Our DFT code (LDA) predicts that Tl solute in Ir under −0.5 GPa at T = 675 °C (remark: positive pressure is hydrostatic tension) has an E_bind(sol–vac) of 0.496 eV, a ΔV_rel(solute) of 5.88 Å^3, an attempt frequency Γ0 of 2.12 THz and a log10 of the impurity diffusion coefficient in cm² s⁻¹ of -22.48. DFT-PBEsol predicts that Nb solute in Cu under −1.5 GPa at T = 565 °C (remark: positive pressure is hydrostatic tension) has an E_bind(sol–vac) of 0.0972 eV, a ΔV_rel(solute) of 7.94 Å^3 and an attempt frequency Γ0 of 4.64 THz. VASP (PBE) gives Sb impurity in Cu at 400 °C an E_bind(sol–vac) of 0.511 eV, an energy barrier for exchange of 0.443 eV, an activation energy of diffusion of the solute of 1.40 eV and a log10 of the impurity diffusion coefficient in cm² s⁻¹ of -12.51. DFT-PBEsol gives Pt solute in Cu under −1.5 GPa at T = 400 °C (remark: positive pressure is hydrostatic tension) an E_bind(sol–vac) of 0.0710 eV, an energy barrier for exchange of 1.11 eV and a ΔV_rel(solute) of 4.61 Å^3. Our DFT code (LDA) gives Au solute in Ir under −0.5 GPa at T = 400 °C (remark: positive pressure is hydrostatic tension) an E_bind(sol–vac) of 0.157 eV, a ΔV_rel(solute) of 2.47 Å^3, an attempt frequency Γ0 of 2.57 THz and a log10 of the impurity diffusion coefficient in cm² s⁻¹ of -34.92. DFT-PBEsol predicts that Hf in Rh at 750 °C and −0.8 GPa (remark: positive pressure is hydrostatic tension) has an E_bind(sol–vac) of 0.130 eV, an energy barrier for exchange of 1.04 eV and a ΔV_rel(solute) of 5.49 Å^3. Our DFT code (LDA) gives Sb solute in Au under −1 GPa at T = 115 °C (remark: positive pressure is hydrostatic tension) an E_bind(sol–vac) of 0.400 eV, an energy barrier for exchange of 0.533 eV, a ΔV_rel(solute) of 7.32 Å^3 and a log10 of the impurity diffusion coefficient in cm² s⁻¹ of -17.04. VASP (PBE) predicts that Sn in Cu at 230 °C has an E_bind(sol–vac) of 0.393 eV, a ΔV_rel(solute) of 11.8 Å^3, an activation energy of diffusion of the solute of 1.51 eV and a log10 of the impurity diffusion coefficient in cm² s⁻¹ of -17.16.